DFT results

According to LAK on r²SCAN geometries, an O atom (bonded to 2 Ga and 1 Zn at 1.81 to 1.93 Å) in amorphous oxide with a metal composition of In:Ga:Zn = 2:2:1 (non-defective cell, melt-quench realization 1) (remark: such values missed their lab check; a learned potential made the glass) has a ¹⁷O quadrupole coupling C_Q (eQV_zz/h) of 5.36 MHz.
According to HSE06+rVV10 on r²SCAN+rVV10 geometries, single V atom on freestanding 1H-WSe2 monolayer with an Se divacancy formed by removing the top and bottom Se atoms of one column (adsorption site, 79-atom periodic sheet) has a HOMO level, with the atom-side vacuum level as zero of -5.17 eV and an ε_LUMO relative to E_vac on the atom's side of -3.62 eV.
According to r²SCAN, CoSi2 in No. 225 (cubic fluorite phase, [221] tensile loading, zero lateral and shear stresses) has a small-strain Young's modulus of 242 GPa.
At the RPBE//rev-vdW-DF2 level, AlBrI on the Al/Sc-terminated (111) surface of Al3Sc (remark: the same calculation in rev-vdW-DF2 missed its lab check) shows a formation energy relative to Al(s), HBr(g), HI(g) and H2(g) of -2.73 eV.